DFT results

compound; space group; system; functional; result
BaRh2; Fd-3m; (110) surface, ending in half a plane of Rh over BaRh; r²SCAN; workfunction 2.90 eV
monoclinic InSe; C2/m; P on Se's site, in the growth that favours it most; r2SCAN+rVV10 with HSE06 band edges; "formation energy (charge +2, Fermi level at VBM) 1.60 eV; formation energy (charge +1, Fermi level at VBM) 1.25 eV; formation energy (charge -1, Fermi level at VBM) 1.71 eV"